First-principles data

Crystal	Theory	Result
single Al_Mo defect on a site 4.0 Å under the stepped (321) surface of Mo	rev-vdW-DF2	height of Al relative to the top atomic plane of the clean surface -4.03 Å; Al displacement from the ideal lattice site 0.03 Å; minimum Al–Mo interatomic distance 2.73 Å; q$_{Bader}$(Al) 0.96 e; max. host atom displacement 0.07 Å
stepped Ir(211) with one top-plane Ir atom replaced by Al	rev-vdW-DF2	height of Al relative to the top atomic plane of the clean surface 0.03 Å; Al displacement from the ideal lattice site 0.04 Å; minimum Al–Ir interatomic distance 2.65 Å; q$_{Bader}$(Al) 1.57 e; max. host atom displacement 0.03 Å